DFT results

formula; system; method; remark; initial-state oxygen 1s core-electron binding energy minus its mean value in the film without defects [eV]; initial-state oxygen 1s core-electron binding energy minus that of the same atom without the defect [eV]
underdense amorphous InGaZnO₄ of density 5.24 g/cm³; "O atom (bonded to 4 In; 3.98 Å from the defect) at an O vacancy holding one H (charge -1; as H on metal; the missing O was bonded to 2 In and 2 Zn; nearest metals In at 1.7 Å, Zn at 1.8 Å, In at 2.1 Å, Zn at 2.3 Å and Ga at 3.4 Å)"; DFT-r2SCAN; "not checked against measurements; a learned potential made the glass; it may ionize in a larger cell; metals trap two of the electrons, and in HSE06 such forms are almost never as stable as charge +1; without the cell's charged background, about 0.2 eV higher per unit of positive charge; with the core hole its sign may differ"; -0.44; -0.14